Formula; Case; Theory; Remark; ΔG(separated reactants → product complex) at 25 °C [kJ mol⁻¹]
aqueous cleavage of the Ga-O bond of [Ga(OH)3-OSi(OH)3]⁻ (a cluster model of a silicate of Ga) by HF with H3O⁺; 3 extra explicit H2O, [preassociated etchant] = 1 M, via initial coordination of the entering group to the metal; ωB97M-V/SMD//B3LYP-D4; "this method missed its lab check; includes the metal's uptake of water; the metal may hold too few waters; forms with a further bridge, which can be much lower, were left out"; -50.0
the aqueous cleavage of the Si-P bond of SiH2(OH)-PH2 (a cluster model of phosphorus-doped silicon) by F⁻; 3 further explicit waters, etchant at 1 mol/L, associative path; PBE0-D3(BJ)/SMD//B3LYP-D4; this method missed its lab check; -27.3